DFT results

With vdW-DF3-opt1, we obtain for CaGeN (P4/nmm, no. 129) a formation energy of -0.87 eV per atom.
With r²SCAN+rVV10, we obtain for a two-dimensional (2D) nanosheet of BSe (remark: doubtful: it includes the strain energy of another functional's geometry) a formation energy of -0.17 eV per atom.
Calculations on Co4Al3Si (P4/mmm, no. 123) with DFT (PBEsol) yield a formation energy of -0.64 eV per atom.
Calculations on CuAgIn2Te4 (Pm, no. 6) (2/2 SL) with DFT (PBEsol) yield a formation energy of -0.17 eV per atom.
Calculations on AuInGeSe2S2 (C2, no. 5) (3/3 SL) with DFT (r2SCAN) (remark: doubtful: it includes the strain energy of another functional's geometry) yield a formation energy of -0.38 eV per atom.
Calculations on Cs3CuAgI (P4/mmm, no. 123) (1/1 SL) with LAK (remark: doubtful: it includes the strain energy of another functional's geometry) yield a formation energy of -0.54 eV per atom.
Calculations on TaAlSi (Pmn21) (2 + 2 superlattice) with LAK (remark: doubtful: it includes the strain energy of another functional's geometry) yield a formation energy of -0.19 eV per atom.
Calculations on TaAs (Pnma) with hybrid DFT (HSE06) yield a formation energy of -0.65 eV per atom.
Calculations on Hg5ZnS2Te4 (P3m1, no. 156) with DFT (LDA) (remark: doubtful: it includes the strain energy of another functional's geometry) yield a formation energy of -0.19 eV per atom.
With SevenNet-0 (machine-learned potential), we obtain for delafossite CuGaO2 (R-3m, no. 166) a formation energy of -1.36 eV per atom.
Calculations on Sc2Rh4Ni2BC (P4/mmm, no. 123) (2/2 SL) with DFT (PBEsol) yield a formation energy of -0.58 eV per atom.
With DFT (PBEsol), we obtain for PdPtZn2O4 (R-3m, no. 166) (2/2 SL) a formation energy of -0.82 eV per atom.
With rMS-RPBEl, we obtain for Mn2Fe4SnSi (P4/nmm, no. 129) (2/2 SL) (remark: doubtful: it includes the strain energy of another functional's geometry) a formation energy of -0.12 eV per atom.
Calculations on Ti2TaMoCu2 (P21/m, no. 11) (2/2 SL) with DFT (r2SCAN) yield a formation energy of -0.13 eV per atom.
With DFT (r2SCAN), we obtain for MoWFe2Pt4 (P4/mmm, no. 123) (1/1 SL) a formation energy of -0.31 eV per atom.
With DFT (PBEsol), we obtain for U2BiSbTe2 (P-4m2, no. 115) (1/1 SL) a formation energy of -0.38 eV per atom.
Calculations on CsKGa2Pb2 (P4mm) with PET-OMat-S (machine-learned potential) yield a formation energy of -0.14 eV per atom.
Calculations on RhAuCd2In2 (P4mm, no. 99) (1/1 SL) with r²SCAN+SOC yield a formation energy of -0.25 eV per atom.
With PET-MAD-S 1.6 (machine-learned potential), we obtain for BaAgBi (P63/mmc) a formation energy of -0.81 eV per atom.
With RPA@r²SCAN, we obtain for SrMg2P2 (I4/mmm, no. 139) a formation energy of -1.03 eV per atom.
Calculations on MgAl2Se2S2 (P-4, no. 81) (2/2 SL) with DFT (PBEsol) yield a formation energy of -1.07 eV per atom.
Calculations on Hf3Ti3Au2 (Pmmm) (1 + 1 superlattice) with PET-OMat-S (machine-learned potential) yield a formation energy of -0.25 eV per atom.
Calculations on GdYRu2Pd2 (Pmma) (2 + 2 superlattice) with DFT (PBEsol) yield a formation energy of -0.49 eV per atom.
Calculations on La4PTeSe2 (P2/m, no. 10) with DFT (PBEsol) yield a formation energy of -1.82 eV per atom.